First-principles data

formula; symmetry; system; functional; result
MnP2W; P63/mmc; -; r²SCAN; magnetization M 0.0 μ_B/atom
CuTa2Te4; C2/m; (2 0 -1) surface; the study of adsorption in HSE06 (starting from r2SCAN's structures); HSE06-calculated oxygen adsorption energy ΔE_O 0.389 eV
BaCd2Cl6; P-31m; -; r2SCAN+rVV10; K0 32 GPa
K2AgNbS4; Fddd; (001) surface; r²SCAN; surface energy 0.1 J m-2